A free-standing 2D crystal of BiSbSeTe2 (both in-plane lattice constants changed by +1%) was studied in GGA-PBEsol, where its calculated Eg (direct) equals 0.915 eV.
monoclinic LuLaO3 (P2_1/m) (-1% equibiaxial strain in (001)) was studied in GGA-PBEsol, where its directional harmonic mean hole mass ⟨1/mh*⟩⁻¹ equals 3.889 m_0, its E_strained − E_unstrained equals 1.182 meV per atom and its direction-averaged in-plane stress σip (positive for tension) equals -1.288 GPa.
trigonal ordered W0.375Mo0.625N (P3m1) (+3% equibiaxial strain in (0001)) was studied in optB88-vdW (remark: doubtful: the average over energy may be far from the value at the Fermi level itself, and can even change the other way), where its mean density of states in a window of roughly ±0.4 eV centred on EF equals 0.386 states/eV per atom.
Within LDA, monoclinic ordered Sc0.25Al0.75N (Cm) (remark: doubtful: it includes the strain energy of another functional's geometry) is found to have a formation enthalpy of -1.69 eV per atom.
low quartz (SiO2) (-1% equibiaxial strain in (0001)) was studied in GGA-PBEsol, where its lattice parameter a equals 4.909 Å, its c lattice constant equals 5.464 Å, its crystallographic density Dx equals 2.625 g cm⁻³, its average distance from each atom to its closest neighbor equals 1.620 Å, its shortest O–neighbor distance in the first coordination shell equals 1.620 Å and its longest center-to-vertex distance in the O coordination polyhedron equals 1.625 Å. Experiment gives unstrained SiO2 (α-quartz, P3121) a = 4.91, c = 5.371 Å (polycrystal, natural mineral in ore, XRD Rietveld refinement). Experiment gives unstrained SiO2 (β-quartz (low-temperature form, trigonal), P3121) a density of 2.65 g/cm³ (293 K).
trigonal ordered HfS0.5Se0.5Te (P3m1) (ordering with P3m1 symmetry, 30% of pairs unlike) was studied in PBE+D3(BJ), where its mean density of states in a window of roughly ±0.4 eV centred on EF equals 0.246 states/eV per atom and its energy relative to the P3m1 ordering with 20% unlike pairs equals 3.143 meV per atom.
cubic SrF2 was studied in GGA-PBE, where its formation enthalpy equals -3.94 eV per atom. As measured, SrF2 (Fm-3m) has a formation enthalpy of -289 kcal/mol (298 K).
Within LDA, β-TaNO (+0.8% equibiaxial strain in (010)) is found to have an E_strained − E_unstrained of 2.031 meV per atom and a direction-averaged in-plane stress σip (positive for tension) of 4.179 GPa.